First-principles data

| Compound | Symmetry | System | Functional | Result |
|---|---|---|---|---|
| 1T-HfS2 | - | erbium-for-hafnium substitution, 1/9 substitution | HISS | calculated gap between filled and empty levels 0.000 eV |
| SrAu3Sn2 intermetallic | C2/m | (110) face, 9.2 Å thick layer | DFT-r2SCAN | density of states within about 0.2 eV of the Fermi level 0.316 states/eV per atom |
| Pd3Bi2S2 | I213 | neutral Pd vacancy, 28-atom cell | DFT-HSE06 | density of states within about 0.4 eV of the Fermi level 0.233 states/eV per atom |
| Cu2P (copper phosphide) | - | (111)-oriented film, around 12 angstroms thick, outermost copper swapped out for iridium | DFT (LDA) | density of states within about 0.2 eV of the Fermi level 0.509 states/eV per atom |